DFT results

With DFT-PBEsol, we obtain for HfTiTl₄Al₆ (I4̄2m) a density of states within about 0.4 eV of the Fermi level of 0.486 states/eV per atom.